Q: What does r²SCAN give for a defect pair of a substitutional Al impurity at the Hf site and a substitutional Ba impurity at the Hf site in monoclinic hafnium oxide (P21/c) (remark: the host may rearrange around Al_Hf–Ba_Hf(-1))?
A: The metastable (−/2−) thermodynamic transition level above the valence band edge is 1.38 eV.